crystal, symmetry, system, method, remark, result
Ga2Al2P2AsSb, Pmm2, -, PBEsol, -, atomic volume 23 Å3/atom
SrRhCoP2, I-4m2, -, PBEsol, -, atomic volume 17 Å3/atom
Ga2Al4Ca3, P-62m, -, PBEsol, -, lowest ω_opt(Γ) (< 0 if imaginary) 120.2 cm⁻¹; phonon-limited in-plane resistivity ρ_ab at 300 K 35.80 μΩ cm; phonon-limited electrical resistivity ρ_c at 300 K 26.28 μΩ cm; λ_ep 0.290; electronic MFP λ_e (T = 300 K) 8.472 nm
VNbZrN3, Cm, -, PBEsol+DMFT, -, largest local d moment surviving at long times in the paramagnet 0.343 Bohr magnetons; maximum short-time (τ = 0) d-shell moment 1.715 Bohr magnetons; mass enhancement m*/m 1.277
AgNi3N, Pm-3m, -3% biaxial strain in the (001) plane, HSE06, -, density of states N(E) averaged over approximately E_F ± 0.2 eV 0.190 states/eV per atom; spin polarization ratio near the Fermi energy -16.47 %; largest local spin magnetic moment μ_spin 0.674 Bohr magnetons; energy relative to the unstrained structure 17.09 meV per atom; avg. in-plane stress (+ = tension) -5.587 GPa
Al7P2As5, R3m, -, PBEsol, -, atomic volume 22 Å3/atom
Cu2CaSe2, P-3m1, -, AFQMC, -, cohesive energy per atom 3.781 eV/atom
ScSbSe3, P2_1/m, -, r2SCAN, doubtful: this method may have relaxed the cell to another structure than the given one, atomic volume 29 Å3/atom
HgCdSe2, P-4m2, -, Stillinger-Weber (force field), -, mixing energy relative to CdSe and HgSe in the F-43m structure 0.091 meV per atom
Mg5SrP4, P-3m1, -, optB88-vdW, without LO-TO splitting, highest Γ-point phonon frequency 350 cm⁻¹
Zn3CdSe3Te, Pmm2, -, LDA+U, -, calculated minimum direct band gap 0.706 eV
Al2SeSH2, P1, -, rVV10, doubtful, m_e* 0.67 m_e